Calculated properties

## monoclinic Ba8ZnSn7O16 (space group Cm, monoclinic)
r²SCANh results
computed band-gap energy (incl. SOC): 2.03 eV
density: 5.86 g/cc
E_hull (compound itself excluded from the hull): 106 meV per atom